Within DFT-r2SCAN, Ti5Mn4Pd in P4/mmm, #123 is found to have a g(E_F) of 0.48 per eV per atom.

Within DFT-r2SCAN, Au3GaSn2 in I4/mmm, #139 is found to have a g(E_F) of 0.38 per eV per atom.